First-principles data

According to DFT-PBEsol, Cd3STe2 (P1) has a computed E_LUMO − E_HOMO of 0.134 eV.